HSE06 gives the V(Ge)–C(Ge) center in Ge (at the measured lattice, charge -2, spin 1, about Cs symmetry, nucleus: C with 3 Ge at 1.99 to 2.00 Å, part of the defect and with the most spin) a smallest-magnitude principal component of the carbon-13 HFC tensor of 22.6 MHz, a principal ¹³C hyperfine coupling constant of intermediate magnitude of 23.1 MHz, a ¹³C hyperfine tensor eigenvalue with the largest absolute value of 102 MHz and a core-polarization correction to the ¹³C Fermi-contact hyperfine coupling of -32.5 MHz.

HSE06 gives oxygen interstitial close to the amorphous La2O3/amorphous SiO2 interface (in amorphous La2O3, 4.4 Å from interface 1, coordinated by 2 La and 1 Si in charge state +2 and by 2 La and 1 Si in charge state -2) (remark: one site in one model; a metastable level; includes a wider rearrangement of the stack; the defect moves or rebonds away from this site; this method missed its lab check) a 0/-1 CTL referenced to the VBM of amorphous La2O3 of 2.45 eV, a CTL (0/-1) depth below the a-La2O3 CBM of 2.28 eV, a 0/-1 CTL referenced to the VBM of amorphous SiO2 of 4.52 eV and a CTL (0/-1) depth below the a-SiO2 CBM of 2.95 eV.

r²SCAN+rVV10 gives the band of the C-C stretch of CH3 bonded to C (mixed with the rock of CH3 bonded to C; skeletal bend at S bonded to C and three Mo; one mode per cell) at the reacting site after the step EtSH → SEt* + H* (EtSH dissociates at a bond to H) on pristine Mo(110) (cell covering 1.1 square nanometres) (remark: not checked against measurements; the product may have lower forms) a per-cell infrared absorption intensity for light polarized normal to the surface of 1.2 km/mol.

r2SCAN predicts that I bound to the Ni vacancy in Ni2Al3 (#164) (I coordinated by 4 Ni and 5 Al, one Al displaced from its site onto the Ni sublattice, vacancy formation energy included, I referenced to I2 gas and removed Ni to elemental Ni) (remark: not checked against measurements) has a solution energy without ZPE correction of 5.24 eV and a solution energy E_sol including zero-point energy of 5.26 eV.

HSE06 gives Hf on Ga's site in Ga7AlAs8 (F-43m) (an ordered alloy, on the 24g site with 4 As neighbours at a mean 2.46 Å) a nearest-neighbour Hf–As distance, charge state +1 of 2.59 angstrom and a magnitude of the Hf displacement from its lattice site for defect charge +1 of 0.09 angstrom.

HSE06 predicts that the V(O)–S(O) center in α-quartz SiO2 (#154) (charge -1, spin 1/2, about C1 symmetry, nucleus: Si with 3 O at 1.66 to 1.68 Å and 1 Si at 2.37 Å, 2.37 Å from the atom with the most spin) (remark: a lower, rearranged state exists; the isotropic part lacks core polarization) has an isotropic ²⁹Si hyperfine parameter A_iso of -500 MHz and an anisotropic HF interaction constant b for ²⁹Si (defined by A∥ = a + 2b) of -26.5 MHz.

r2SCAN gives Ru2Al3 (#139) (Os2Al3-type, (010)[100] shear, other stress components relaxed) (remark: past the first instability in r2SCAN) an interatomic distance of the most elongated Ru-Al neighbor pair at 35% applied shear strain of 2.994 angstrom.

binary-encounter-Bethe (BEB) theory on G0W0 levels//ωB97X-D3(BJ) predicts that gaseous InMe2(SMe) (name: (methanethiolato)dimethylindium) (remark: this method missed its lab check) has a peak total electron-impact ionisation cross-section of 18.7 Å².

LAK on r²SCAN geometries gives a Ga atom (bonded to 5 O at 1.84 to 2.03 Å) in amorphous phase of In-Ga-Zn-O with 1:4:1 cation stoichiometry (non-defective cell, melt-quench realization 4) (remark: such values missed their lab check; a learned potential made the glass) a C_Q(⁷¹Ga) of -8.3 MHz.

r2SCAN predicts that Si at the Σ13 (510) symmetric tilt grain boundary about [001] in fcc Cu (1 solute atom per 0.98 nm²) (remark: this method missed its lab check) has a minimum segregation energy over all sites, relative to a substitutional site in bulk Cu (negative if bound) of -0.34 eV.

r²SCAN+rVV10 gives trimethylgallium adsorbed on an adsorbate-free Re(0001) surface (coverage 0.95 per nm², reacted: split into GaCH3 (on Re) and 2 × CH3 (on Re), 2 Ga-C bonds opened) (remark: this method missed its lab check; other products may be lower) an adsorption energy with surface reaction, referenced to the gas-phase molecule (exothermic negative) of -3.68 eV.

r²SCAN on HSE06 geometries gives the W(Hf)–Lu(Hf) center in monoclinic HfO2 (#14) (charge 0, spin 1/2, about C1 symmetry, nucleus: Hf with 7 O at 2.04 to 2.32 Å, 3.41 Å from the atom with the most spin) (remark: hardly checked against measurements for such a metal; the isotropic part lacks core polarization) an A_iso(¹⁷⁷Hf) of 5.79 MHz and an axial part (A∥ − A_iso)/2 of the ¹⁷⁷Hf hyperfine tensor of 0.71 MHz.

HSE06 ΔSCF on r²SCAN+rVV10 geometries gives a Zr atom (in C9H17N2Zr; bonded to 2 N and 5 C, and to Si of the surface) of the adsorbed product of the step Si-H* + ZrCp(NMe2)3 → Si-Zr(C5H5)(NMe2)2* + HNMe2 on Si0.5Ge0.5(100)(2×1) surface with one hydrogen atom bonded to each end of every dimer (adsorbed at a surface density of 0.82 × 10¹⁴ per cm²) (remark: not checked against measurements; one random arrangement of the alloy; the product may have lower forms; less sure for a transition metal in a compound) a Zr 3d5/2 core-level binding-energy shift relative to Zr bonded to 3 N and 5 C in gaseous ZrCp(NMe2)3 of -0.35 eV.

r2SCAN predicts that an O atom (bonded to 3 In and 1 Zn; 3.36 Å from the defect) at interstitial H (charge -1; as H on metal; nearest metals In at 1.8 Å, In at 1.9 Å, Zn at 2.7 Å, Zn at 3.0 Å and In at 3.2 Å) in amorphous phase of In-Ga-Zn-O with 2:1:1 cation stoichiometry (remark: not checked against measurements; a learned potential made the glass; usually not the lowest form at this charge; without the cell's charged background, about 0.2 eV higher per unit of positive charge; with the core hole its sign may differ) has an initial-state ΔBE(O 1s) vs. the O mean in the defect-free film of -0.53 eV and an initial-state O 1s core-level binding energy shift relative to the same atom in the defect-free structure of 0.38 eV.

HSE06-D3(BJ)//r²SCAN+rVV10 with a ωB97M-V cluster correction gives the etch step (*Si)(*SiH)2SiI + HI(g) → (*SiH)2SiI2 + *SiH (HI breaking the Si-Si back bond) on H/Si(110) at a coverage of one H on every top-layer Si atom (computational cell spanning 1.25 nm² in the surface plane) (remark: not checked against measurements) an initial-state adsorption energy Ead (negative for binding) of -0.22 eV and a reaction energy from separated reactants to product of -0.39 eV.

r2SCAN gives the H(i)–Si(N) center in beta-Si3N4 (N site with 3 Si ligands, mean bond length 1.73 Å, net spin moment 0 μB when the charge is +2 and 1 μB when it is +1, metastable geometry at charge +1) (remark: one charge is never the lowest (negative U); the pair isn't bound at some charges; such energies were too low in their lab check) a vertical emission energy for recombination of a conduction band electron with the defect in charge state +2 of 1.71 eV, a vertical photoionisation energy for electron release from charge state +1 of 4.21 eV, an Eem for hole capture at q = +1 (vertical, if radiative) of 0.78 eV and an E_abs for hole photoemission to the valence band from q = +2 (vertical) of 3.27 eV.

PW6B95-D3(BJ)//ωB97X-D3(BJ) predicts that an intermediate species in the vapor-phase ligand exchange of RhH2F4 with AlH3 producing RhH3F3 and AlH2F (quartet, whose only reacting bonds are the old Rh-F and the new Al-F) (remark: not checked against measurements; a species has a lower, rearranged form; a species is a high-lying quartet, not what would really form) has an enthalpy minus the summed enthalpies of the isolated reactants, all at 298 K of -184.3 kJ mol⁻¹.

HSE06 gives the Y(Zr)–F(O) center in monoclinic ZrO2 (#14) (lowest-energy structure taken separately for each charge) (remark: not checked against measurements) an Ω_rel for q = -1 with EF at the valence-band maximum of 8.0 Å3 and a trace of the relaxation volume tensor for q = -1, EF at the CBM of 8.6 Å3.

PBEsol ΔSCF on r²SCAN+rVV10 geometries gives a Cl atom (in ClF2; bonded to 2 F, and to O of the surface) of reacted ClF3 (split into ClF2 (on O and Zn) and F (on Zn)) on bare (10-10) facet of hexagonal wurtzite ZnO (adsorbed at a surface density of 0.75 × 10¹⁴ per cm²) (remark: not checked against measurements; other products may be lower; less sure, as electrons probably drifted into a level that the hole pulls down; functionals disagree widely) a Cl 2p3/2 XPS peak shift in binding energy, referenced to Cl with 3 bonded F neighbours in ClF3 vapour of -4.38 eV.

RPBE//rev-vdW-DF2 predicts that CH3NC(CH3)N_ads → CH3NC(CH2)N_ads + H_ads on aluminum-terminated NiAl(100) (remark: not checked against measurements) has a reaction energy relative to isolated adsorbed species, without coadsorbate interactions of -0.34 eV.

PBEsol ΔSCF on r²SCAN+rVV10 geometries predicts that a C atom (in C5HF6O2; bonded to H and 2 C) of reacted hexafluoroacetylacetone (enol) (split into C5HF6O2 (on Y) and H (on O)) on hydroxylated bixbyite Y2O3(111) surface with 3.1 bridging OH groups per nm² (adsorbed at a surface density of 0.52 × 10¹⁴ per cm²) (remark: its lab check passed, but had no case like this; other products may be lower; less sure, as electrons probably drifted into a level that the hole pulls down) has a C 1s BE (vs. E_vac of the adsorbate-free surface, one-point calibration to experiment) of 289.31 eV.

TASK predicts that a regular Si-Si bond with added H and Cl near the interface of Si4O5N2 on Si(001) (1.0 Å from interface 1 on the Si side) (remark: one site in one model; shallow levels aren't counted; the defect moves or rebonds away from this site) has a q for all EF within the Si band gap of 0.00 e.

r²SCAN ΔSCF on r²SCAN+rVV10 geometries gives a C atom (in CH3; bonded to 3 H, and to C of the surface) of reacted InMe3 (split into CH3In (on C and Si), CH3 (on Si) and CH3 (on C)) on bare 4H-SiC(11-20) (coverage 0.93 per nm²) (remark: not checked against measurements; other products may be lower) a C 1s BE shift relative to C coordinated to 3 H and one In in trimethylindium (TMI) vapor of 0.58 eV, an initial-state C 1s chemical shift relative to C bonded to 3 H and In in gaseous trimethylindium (InMe3) of 1.97 eV and a final-state component of the C 1s XPS shift relative to C with 3 H and In neighbors in gaseous trimethylindium of -1.39 eV.

RPBE-D3//r²SCAN+rVV10 predicts that MoF6 on fluorinated r-SnO2(110) with terminal and bridging F densities of 4.7 and 4.7 nm⁻² (molecular adsorption, coverage 0.78 nm⁻²) (remark: not checked against measurements; depends on the slab's thickness) has a ΔE_ads (negative means binding) of -0.26 eV.